Calculated properties

With harmonic transition-state theory on RPBE//rev-vdW-DF2, we obtain for the surface reaction AlH(Me-amd)(ads) → AlH(ads) + Me-amd(ads) on Al/Ir-terminated IrAl(110) (Me-amd: N,N'-dimethylacetamidinate) a log10 of the backward rate constant in s⁻¹ (300 °C, per site at unit coverages) of 9.2.
Calculations on gaseous MgBr⁻ (anion of: magnesium monobromide) with ωB97M-V//ωB97X-D3(BJ) yield a ground-state spin multiplicity of 1.
Calculations on p-toluidine adsorbed on amorphous SiO2 with a methylated surface, used as a model of SiOCH, having 2.8 Si-CH3 and 1.4 OH per square nanometer (surface cell area 1.45 nm², p = 10 Pa) with transition-state theory on ωB97M-V//r²SCAN+rVV10 (remark: not checked against measurements; one patch of a glass that a learned potential made; the slab may have a lower form) yield a log10 of the equilibrium fractional coverage by the intact molecule, ignoring reactions (250 °C) of -4.4.
With r²SCAN-D4/SMD//B3LYP-D4, we obtain for B–F bond rupture in [B(OH)2F-F]⁻ on reaction with OH⁻ under aqueous conditions (dissociative reaction path, 1 M etchant, 3 added explicit waters) (remark: this method missed its lab check; continuum solvation is poor at so high a charge) a Gibbs energy barrier at 25 °C (largest rise from the reactants or any minimum reached first) of 64.3 kJ/mol and a log10 of the Eyring rate per bond in s⁻¹ (25 °C, 1 mol/L of etchant) of 1.5.
With r2SCAN, we obtain for defect complex of an oxygen vacancy and an added nitrogen atom near the a-HfO2/a-In2O3 heterointerface (5.4 Å into the a-HfO2 from interface 1) (remark: one site in one model; includes a wider rearrangement of the stack; the same calculation in HSE06 missed its lab check) a transition level above valence band of amorphous In2O3 (+3/+1) of 0.77 eV and a transition level above valence band of amorphous In2O3 (+1/-1) of 1.08 eV.
With r²SCAN molecular dynamics, we obtain for the recoil ejection of H from the surface of initially bare Si(100), with buckled dimers (p(2×2)), then modified (added HF: 5.1 per nm²) (kick along the outward normal to the H atom, which has 1 H-Si bond to the surface and is outermost, 1.18 nm² cell at 0 K) (remark: this method missed its lab check on differences between elements' cohesive energies; from the kinematics of one elastic head-on hit from behind, so not a sputtering threshold) a minimum He ion energy to give the threshold recoil of 5.62 eV, a minimum Ne ion energy to give the threshold recoil of 19.9 eV, a minimum Ar ion energy to give the threshold recoil of 37.6 eV, a minimum Kr ion energy to give the threshold recoil of 76.9 eV, a minimum Xe ion energy to give the threshold recoil of 119 eV and a minimum electron energy to give the threshold recoil of 1.66 keV.
Calculations on Sr3Au2 in R-3 (r2SCAN structure) with PBEsol + Boltzmann transport with a constant relaxation time (remark: the same calculation in r2SCAN missed its lab check on Hall coefficients for a constant mean free path; the mean Hall coefficient's sign depends on the scattering that is assumed) yield an ordinary weak-field Hall coefficient at 295 K (negative if electron-like) (field along a) of -0.362 ×10⁻¹⁰ m³/C, an ordinary weak-field Hall coefficient at 295 K (negative if electron-like) (field along c) of 4.76 ×10⁻¹⁰ m³/C and an ordinary weak-field Hall coefficient at 295 K (negative if electron-like) (averaged over directions) of 1.35 ×10⁻¹⁰ m³/C.
With B2GP-PLYP-D3(BJ)//ωB97X-D3(BJ), we obtain for the gas-phase dissociative electron attachment e⁻ + CoCl2(PH3) → CoCl(PH3)⁻ + Cl (remark: not checked against measurements; spin-contaminated) a thermochemical threshold energy at 0 K of 1.82 eV.
Calculations on an As atom occupying a Ga lattice site (AsGa) in β-Ga2O3 in C2/m (charge-state-specific ground-state geometry) with HSE06 (remark: not checked against measurements) yield a relaxation volume (charge 0) of 9.1 Å³, a slope of the formation energy with tensile biaxial strain in the (001) plane (charge 0) of -148 meV/% and a slope of the formation energy with tensile strain under uniaxial stress along [100] (charge 0) of -45 meV/%.
With r2SCAN, we obtain for substitutional N at the O site in low-density amorphous InGaZnO4 (ρ = 5.53 g/cm³) (where the host O had bonds of 1.90, 2.02, 2.11 and 2.12 Å to Ga, Zn, In and Zn, respectively) (remark: a learned potential made the glass; not checked against measurements, and a related check on crystals missed; the RPA puts such levels lower in energy; one site in one model) a transition level below conduction band (+1/-1) of 0.76 eV.
Calculations on Sc on Si's site next to interstitial C in 4H-SiC in P63mc (4H polytype, charge -1, Cs symmetry, local vibrational mode: the highest of 3, mainly a stretch of C-C) with r2SCAN yield an isotope shift of the harmonic wavenumber (¹³C in place of ¹²C at the defect's C) of -33.9 cm-1 and an isotope shift of the harmonic wavenumber (¹³C in place of ¹²C at a C 1.35 Å from the defect's C) of -22.9 cm-1.
Calculations on polar orthorhombic HfO2 (space group 29) with cation-site Al at 6.25% and compensating O vacancies on 1.56% of the O sublattice (film orientation (111), +2% biaxial strain, single quasi-random Hf30Al2O63 supercell, lowest unconstrained path located for switching 32 formula units) with HSE06 on r²SCAN+rVV10 geometries yield a calculated band gap (at the transition state) of 5.54 eV.